Calculated properties

Compound & Space group & Functional & Cell volume per atom [A^3/atom] \\
\hline
indium selenide In$_{2}$Se & P$\bar{3}$m1 & r2SCAN+rVV10 & 26.7 \\